First-principles data

The Br_{S} defect (next to 1 Ag, 2 Y and 1 Zr) in ZrAgYS4 [Imma] (1 in 16) was studied in r2SCAN, where its lattice constant a equals 7.523 Å, its lattice constant b equals 7.998 Å, its lattice constant c equals 11.06 Å, its mean distance from the doped site to its 4 nearest neighbours equals 2.937 Å and its change in volume per atom equals 0.442 %.
The Ru_{W} defect in scheelite-type barium tungsten oxide [I4_1/a] (1 in 8) was studied in HSE06 (remark: doubtful: two programs disagree under PBEsol), where its substitution energy equals 6.38 eV.
The (010) facet of Ga3NP2 [Imm2] (10.9 Å film) was studied in r2SCAN, where its surface energy equals 0.90 J/m2.
Within HSE06, the (10-11) facet of ditantalum carbide (Ta2C) [P-31m] (10.1 Å film) is found to have a work function of 3.16 eV.
The (010) facet of LiCNS [Pnma] (9.1 Å film) was studied in r2SCAN, where its ionization energy equals 6.32 eV.
The Pb_{Hf} defect (site 2 of 2) in Ti2Hf3N5 [I4/mmm] (1 in 15) was studied in HSE06 (remark: doubtful: it includes the strain energy of another functional's geometry), where its substitution energy equals 8.17 eV.
Within PBEsol, S substituting for Se (next to 1 Mn and 3 Sb) in MnSb4Se7 [C2/m] (1 in 21) (remark: not the ground state) is found to have a net spin moment of the cell of 15 μB and a largest spin moment on one atom of 4.205 μB.
The (10-10) facet of AgPt2Mg6 [P-3m1] (15.9 Å film) was studied in r2SCAN+SOC, where its density of states within about 0.2 eV of the Fermi level equals 0.325 states/eV per atom.